HSE06 on r2SCAN geometries run on a-InGaZnO4 (cooling rate 270 K/ps), In atom (bonded to 5 O; 2.80 Å from the defect) at an O vacancy (charge 0; the missing O was bonded to 2 In, 1 Ga and 1 Zn; nearest metals Ga at 1.5 Å, Zn at 2.2 Å, In at 2.3 Å, In at 2.8 Å and Ga at 3.3 Å) (remark: such values missed their lab check, which had only other elements; a learned potential made the glass; the sign means little, as η is near 1) finished: quadrupole coupling C_Q of ¹¹⁵In = -308 MHz